BiMgS2Br, thin (100)-oriented layer, thickness t ≈ 13 Å (ordered-cell indices), Sb substitution at the outermost Bi sites
functional: PBEsol
ionization potential: 5.71 eV

Sc4CS3 (space group #65)
functional: HISS
electronic DOS in a window of about ±0.4 eV centered on the Fermi energy: 0.234 states/eV per atom
arithmetic mean of the Voigt and Reuss shear moduli: 88.56 GPa
aggregate Young's modulus Y (VRH): 213.4 GPa
VRH Poisson's ratio: 0.205
longitudinal sound speed in the polycrystalline material: 8.072 km s⁻¹
isotropic aggregate V_S: 4.916 km s⁻¹

Ge2HfTiO6 (11-20) (space group #160), 8.4 Å thin film
functional: HSE06
γ_surf: 0.57 J/m^2

Sc6ZnTe2 (space group P-62m), Hf substituting for Sc (12-fold site), 1 in 18
functional: r²SCAN
length of lattice vector a: 7.745 Å
lattice constant c: 3.848 Å
mean distance between the dopant and its 12 nearest neighbours: 3.138 Å
relative change in volume per atom: -0.278 %